DFT results

At the r²SCAN+rVV10 level, La2PbBr2 [#166] (NSP calculation) shows a mean atomic volume of 39.2 Å3/atom. At the r2SCAN level, NiSc3C4 [#71] shows a mean atomic volume of 11.1 Å3/atom. At the r2SCAN level, Li8Sb2Te [#71] shows a mean atomic volume of 19.2 Å3/atom. At the r2SCAN level, TaNiO4 [#109] shows a mean atomic volume of 10.6 Å3/atom. At the r2SCAN level, Co3Mn5 [#229] shows a mean atomic volume of 12.2 Å3/atom. According to HSEsol, SnLa2Se5 [#55] has a mean atomic volume of 24.8 Å3/atom. According to r2SCAN, Ca7Sr6H26 [#12] has a mean atomic volume of 15.0 Å3/atom. At the r2SCAN level, Mg2SrBa3Si4O14 [#8] shows a mean atomic volume of 14.9 Å3/atom. According to r2SCAN, Al4ZnNi2Zr [#139] has a mean atomic volume of 14.4 Å3/atom. According to r2SCAN, Cu4P3Se4 [P-1] has a mean atomic volume of 20.1 Å3/atom. According to r2SCAN, Li2YS3 [P-1] has a mean atomic volume of 19.8 Å3/atom. At the r²SCAN+U+rVV10 level, Ni3Fe2(SeO3)6·2H2O [#2] shows a mean atomic volume of 11.8 Å3/atom.